First-principles data

Formula  Symmetry  System  Functional  Remark  Result
hexagonal lanthanum(III) oxide  -  Zn_La defect, total spin moment of 3 μB in the +2 charge state and 2 μB in the +1 charge state  HISS  the same atoms are lower as another defect; the spin is unsure; such values missed their lab check  emission FWHM at 0 K for electron capture in charge state +2 0.48 eV
wurtzite gallium mononitride  P6_3mc, No. 186  Rh_i defect, total spin moment of 1 μB in the +2 charge state and 2 μB in the +1 charge state  DD-r2SCAN  such values missed their lab check  emission FWHM at 0 K for electron capture in charge state +2 0.44 eV; photoluminescence linewidth at 0 K for recombination of a valence-band hole with the defect in charge state +1 0.38 eV
beta-trisilicon tetranitride  P6_3/m, No. 176  Fe_Si defect, total spin moment of 5 μB in the -1 charge state and 4 μB in the -2 charge state  DD-r2SCAN  such values missed their lab check  emission FWHM at 0 K for electron capture in charge state -1 0.58 eV; photoluminescence linewidth at 0 K for recombination of a valence-band hole with the defect in charge state -2 0.59 eV
3C-carborundum  F-43m, No. 216  Ni_Si defect, total spin moment of 1 μB in the +1 charge state and 2 μB in the 0 charge state  DD-r2SCAN  such values missed their lab check  emission FWHM at 0 K for electron capture in charge state +1 0.35 eV